Crystal; Case; Theory; Remark; Nitrogen 1s core-level binding-energy shift relative to N bonded to 2 C and Ta in gaseous Ta[N(CH3)2]5, mean of 5 atoms of this kind [eV]
fluorinated monoclinic HfO2(-111) surface (18.3 F/nm²); "N atom (bonded to 2 C and Ta; N-C 1.45 Å, N-Ta 2.04 Å) of intact adsorbed Ta(NMe2)5, at a coverage of 0.76/nm²"; HSE06 ΔSCF on r2SCAN+rVV10 geometries; "not checked against measurements; the surface is metastable, as it has a lower form; a bond of the surface opens"; 3.05